Calculated properties

crystal  space group  method  remark  hole mass (harmonic mean over directions) [m_e]
BiCl6Li  P312  r²SCAN  doubtful  2.276